Computed values

Within PET-MAD-S 1.6 (machine-learned potential), In5AlN6 (P3m1) (+1.5% biaxial strain in the (0001) plane) is found to have an atomic volume of 14.9 Å3/atom.